First-principles data

When AuZn2InSb8 (P21) (temperature: 600, bands: hse06, carriers: holes, doping: 19) is calculated with r²SCAN's bands fitted to HSE06's (with spin-orbit coupling), the Eg of the adopted band structure in HSE06 with spin-orbit interaction is 0.48 eV. When Hf3Ti2TaN6 (Cm) is calculated with isotropic Eliashberg theory in PBEsol (remark: relaxed again into space group C2/m), the Tc (isotropic Migdal–Eliashberg) is 16.1 K.